First-principles data

compound  space group  case  theory  result
MgIn2Se4  I-42m  (101) surface, 15.5 Å film  PBEsol  ionization potential (IP) 5.83 eV
RhIr3Si4  Pm  Ge incorporated on the Si sublattice (site 3 of 4), 1 in 16  r2SCAN  cell length a 5.555 Å; length of lattice vector b 3.215 Å; unit-cell parameter c 6.306 Å; ⟨d_NN⟩ (dopant site, 8-fold coordination) 2.585 Å; volumetric strain based on volume per atom 0.625 %
AgAu4  I4/mmm  -  OFR2  density of states within about 0.4 eV of the Fermi energy 0.259 states/eV per atom
Pd2Sc3  P4/mbm  (100) surface plane, 10.9 Å film  PET-MAD-S 1.6 (machine-learned potential)  surface energy per unit area 1.55 J/m2
Ca4Zn3In  I4/mmm  -  PET-OMat-S (machine-learned potential)  volume per atom 26.1 Å³/atom
Ru3NbTaTi  P4mm  -  r2SCAN  ΔE_f -0.50 eV atom⁻¹
Bi2HgRb2Cs2  R-3m  Sb incorporated on the Bi sublattice, 12.5% Sb  HSE06  calculated largest E_g near the Fermi energy 0.880 eV; calculated energy separation between the highest filled and lowest empty states 0.880 eV
Ta3B2  P4/mbm  (101) surface plane, 4.3 Å film  HSE06  density of states within about 0.2 eV of the Fermi energy 0.480 states/eV per atom
ordered MgS0.5Se0.5  I-42d  I incorporated on the S sublattice, 10% I  r2SCAN  cell length a 5.842 Å; unit-cell parameter c 11.70 Å; ⟨d_NN⟩ (dopant site, 4-fold coordination) 2.895 Å; volumetric strain based on volume per atom 2.183 %
ordered ZrS0.4Se1.6  P-1  Sb incorporated on the S sublattice, 1 in 4  MACE-MPA-0+D3(BJ) (machine-learned potential)  ΔE_sub 2.34 eV
Cr3Si  Pm-3n  Hf incorporated on the Cr sublattice, 1 in 24  r2SCAN+rVV10  ΔE_sub 1.07 eV
AuLaO  P4/nmm  (101) surface plane, 10.6 Å film  r2SCAN+D3(BJ)-ATM  calculated lowest direct bandgap 1.149 eV